| formula | case | theory | remark | result |
|---|---|---|---|---|
| amorphous indium gallium oxide with an atomic In:Ga ratio of 1:2 | Ga atom (bonded to 5 O; 3.44 Å from the defect) at interstitial H (charge -1; as H on metal; nearest metals Ga at 1.7 Å, Ga at 1.9 Å, In at 3.3 Å, Ga at 3.4 Å and Ga at 3.4 Å) | r²SCAN | such values missed their lab check; a learned potential made the glass; usually not the lowest form at this charge | C_Q(⁷¹Ga) -15.5 MHz; EFG tensor asymmetry 0.47 |
| amorphous gallium zinc oxide with an atomic Ga:Zn ratio of 2:1 | Ga atom (bonded to 4 O; 3.75 Å from the defect) at an O vacancy (charge +2; the missing O was bonded to 2 Ga and 1 Zn; nearest metals Zn at 2.4 Å, Ga at 2.5 Å, Ga at 2.8 Å, Ga at 2.9 Å and Zn at 3.3 Å) | LAK on r²SCAN geometries | such values missed their lab check; a learned potential made the glass | C_Q(⁷¹Ga) 15.0 MHz |
| amorphous Ga2O3 | Ga atom (bonded to 6 O; 3.47 Å from the defect) at an O vacancy with one H 2.9 Å away (charge -1; as H on metal; the missing O was bonded to 3 Ga; the metals nearest to the vacant site are Ga at 1.3 Å, Ga at 1.6 Å, Ga at 2.6 Å, Ga at 3.5 Å and Ga at 3.5 Å) | HSE06 on r²SCAN geometries | such values missed their lab check; a learned potential made the glass; metals trap two of the electrons | C_Q(⁷¹Ga) -7.8 MHz |
| amorphous 1:3:6 indium-gallium-zinc oxide | Ga atom (bonded to 4 O; 3.27 Å from the defect) at an O vacancy holding one H (charge +1; as H on metal; the missing O was bonded to 1 Ga and 3 Zn; nearest metals Zn at 1.6 Å, Ga at 2.3 Å, Zn at 2.5 Å, Ga at 3.0 Å and Zn at 3.2 Å) | LAK on r²SCAN geometries | such values missed their lab check; a learned potential made the glass | C_Q(⁷¹Ga) 10.2 MHz |